Simulation summary

compound, space group, method, remark, ⟨γ⟩_Wulff [J m-2], area fraction of the dominant facet family in the Wulff shape [%], equilibrium crystal shape (ECS) flatness, elongation ratio of the Wulff shape, ECS sphericity, formation energy of a 5 nm nanoparticle [eV per atom]
rhombohedral Ta₂MgF₁₂, R3̄, r2SCAN, with most of the surface rearranged, 0.24, 46, 1.04, 1, 0.92, -3.555